DFT results

Crystal & Case & Method & Result \\
\hline
the transition state of the gas-phase protolysis NbCl5 + CH3CH2OH → Nb(CH3CH2O)Cl4 + HCl & singlet path & ωB97X-D3(BJ) & breaking Nb–Cl bond length 2.72 Å; MBO of the breaking Nb–Cl bond 0.52; breaking H–O bond length 1.35 Å; MBO of the breaking H–O bond 0.26; forming Nb–O bond length 1.98 Å; Mayer bond order (MBO) of the Nb–O bond being formed 0.73 \\
the reactant complex of the gas-phase ligand exchange Nb(CH3)3Cl2 + SiH3N(CH3)2 → Nb(N(CH3)2)(CH3)3Cl + SiH3Cl & singlet & ωB97X-D3(BJ) & niobium–chlorine distance for the bond that the reaction cleaves 2.36 Å; MBO of the Nb–Cl bond that breaks in the reaction 0.95; silicon–nitrogen distance for the bond that the reaction cleaves 1.80 Å; MBO of the Si–N bond that breaks in the reaction 0.83; r(Nb–N) for the bond made in the reaction 2.44 Å; MBO of the Nb–N bond that forms in the reaction 0.29 \\
the product complex of the gas-phase abstraction NbCl5 + GeH3 → NbCl4 + GeH3Cl & doublet & ωB97X-D3(BJ) & niobium–chlorine distance for the bond that the reaction cleaves 2.73 Å; MBO of the Nb–Cl bond that breaks in the reaction 0.35; r(Ge–Cl) for the bond made in the reaction 2.20 Å; MBO of the Ge–Cl bond that forms in the reaction 0.82 \\